First-principles data

| Compound | Case | Method | Remark | Result |
|---|---|---|---|---|
| wurtzite AlN with Li on 4.17% of the cation sites and P on 4.17% of the cation sites | stress-free, one quasi-random Al44Li2P2N48 cell, single domain | DFT (r2SCAN) | the same calculation in r2SCAN+rVV10 missed its lab check | d33 5.2 pm/V; d31 -2.1 pm/V; d15 -2.4 pm/V; effective piezoelectric coefficient d33,f of a clamped film along c 4.04 pm/V |
| aqueous conversion of [Ta(O2)2(OH)3]²⁻ (distorted pentagonal bipyramidal, singlet, ligand bound by 4 O) to [Ta(HO2)(O2)(OH)4]²⁻ (pentagonal bipyramidal, singlet, ligand bound by 3 O, protonated at O) | balanced by liquid water; ligand, in any protonation state: peroxide | ωB97M-V/SMD//B3LYP-D4 with no outer waters | not checked against measurements | standard free energy change ΔG° at 25 °C 21.3 kJ mol⁻¹ |